diamond-cubic Ge (space group Fd-3m), B on Ge's site next to Sn on Ge's site, at the measured lattice, charge -1, C3v symmetry | DFT (r2SCAN) | mean B–Ge distance over 3 neighbors of the defect B atom in a 64-site cell with one k-point 2.127 Å | total spin moment m_spin 0 μB
HfO2 (Pca2₁), (011) film at -3% in-plane biaxial strain, single-domain switching, cross-plane oxygen motion through Pbcm | r2SCAN+rVV10 | volume per cation at the transition state 31.56 Å³ | calculated energy band gap (at the transition state) 5.0 eV